DFT results

| Compound | System | Theory | Remark | Result |
|---|---|---|---|---|
| one Fe atom on free-standing monolayer 1H-WSe2 with two Se vacancies, one in each face and as close as they can be | - | RPBE on r2SCAN+rVV10 geometries | the same calculation in r2SCAN+rVV10 missed its lab check | maximum binding energy over all sites, relative to the free atom (positive = bound) 2.79 eV; transition-state energy for penetration relative to the free atom -0.96 eV; energy of the lowest-energy site referenced to the adatom on the pristine sheet -1.97 eV; energy relative to an adatom on the pristine sheet at the transition state for passing through -0.13 eV |
| antipolar Pbca ZrO2 (010) slab in vacuum (6 cation layers) | Miller indices refer to a 10.1 × 5.3 × 5.1 Å cell, 2 O per 51 Å² cell on each surface replaced by 2 F each | r2SCAN+rVV10 | not checked against measurements | effective coordination number (ECN) in cation layer 1 from the surface, top and bottom averaged 6.0; effective coordination number (ECN) in cation layer 2 from the surface, top and bottom averaged 6.8; effective coordination number (ECN) in cation layer 3 from the surface, top and bottom averaged 6.8 |